Task: estimate the r²SCAN result for YCoGe2 in Immm.
Answer: mean interband ε2 from 800 to 2500 nm 28

Q: What does r²SCAN give for Ti4GeC2Bi in P-6m2?
A: The mean interband ε2 from 800 to 2500 nm is 31.

Q: What does r²SCAN give for hexagonal Zr₂NiSiP in P6₃/mmc, No. 194?
A: The mean interband ε2 from 800 to 2500 nm is 23.

Task: estimate the r²SCAN result for TiOsSi in Ima2.
Answer: mean interband ε2 from 800 to 2500 nm 26

Task: estimate the r²SCAN result for orthorhombic Mg₂Pd₃Cu₃ in Pmmm, No. 47.
Answer: mean interband ε2 from 800 to 2500 nm 38

Q: What does r²SCAN give for monoclinic Ba₃Ga₂Ge₄ in C2/m, No. 12?
A: The mean interband ε2 from 800 to 2500 nm is 12.

Task: estimate the r2SCAN+rVV10 result for orthorhombic Y₄Bi₃Se in Cmmm, No. 65.
Answer: mean interband ε2 from 800 to 2500 nm 3.8

Q: What does r²SCAN give for orthorhombic W₂RhPt in Cmmm, No. 65?
A: The mean interband ε2 from 800 to 2500 nm is 35.

Task: estimate the r²SCAN result for orthorhombic Pt₅Zn in Cmmm, No. 65.
Answer: mean interband ε2 from 800 to 2500 nm 71

Task: estimate the r²SCAN result for monoclinic TiPd₄Cu in C2/m, No. 12.
Answer: mean interband ε2 from 800 to 2500 nm 36

Task: estimate the r²SCAN result for orthorhombic CaCuAl₂ in Cmcm, No. 63.
Answer: mean interband ε2 from 800 to 2500 nm 27

Task: estimate the r²SCAN result for orthorhombic BaNiAl₄ in Pmma, No. 51.
Answer: mean interband ε2 from 800 to 2500 nm 30